Calculated properties

compound, symmetry, system, theory, remark, result
MgBa2SeO6(110) surface, "Fm-3m, No. 225", 11.2 Å thick, DFT-LDA, doubtful: it includes the strain energy of another functional's geometry, surface energy 1.30 J/m2
AlAuTa2(100) surface, "I4/mmm, No. 139", 5.8 Å thick, r2SCAN+SOC, -, density of states within about 0.2 eV of the Fermi level 0.799 states/eV per atom